First-principles data

According to HSE06 hybrid DFT, InSbS₄ [C2/m] has a calculated smallest direct gap of 1.573 eV.
According to BEEF-vdW, BaAu₂SnTe₂Se₂ [C2] has a volume of 34.6 Å³ per atom.
According to MACE-MPA-0+D3(BJ) (machine-learned potential), yavapaiite-type SrGeP₂O₈ [C2/m] (uniaxial strain ε = +1% along [010]) has an energy relative to the unstrained cell of 0.802 meV/atom and a uniaxial stress, positive in tension of 2.067 GPa.
According to r2SCAN meta-GGA, TiCuAl [Imma] has a density of states within about 0.2 eV of the Fermi level of 0.480 states/eV per atom, a spin polarisation near the Fermi level of 8.89 %, a largest spin moment on one atom of 1.070 μB, a Drude plasma energy (mean over directions) of 3.788 eV and a resistivity times mean free path, ρλ (mean over directions) of 14.87 10⁻¹⁶ Ω m².
At the HISS level, Ba₂SrCaSe₄ [P2/m] shows a calculated band gap of 3.12 eV.
According to MACE-MPA-0 (machine-learned potential), In₂Ga₃P₃Se₃ [Pmm2] has a formation energy of -0.45 eV per atom.
According to DFT (PBEsol), Ba2Ta2Se2OF2 [I4/mmm] has a formation energy of -2.15 eV per atom.
According to r2SCAN meta-GGA, AlGaPSb [Cc] has a volume of 24.4 Å³ per atom.